Calculated properties

CsHI2 (I4/mcm), -1% uniaxial deformation along [100]
functional: PBEsol
mean electron effective mass: 0.71 electron masses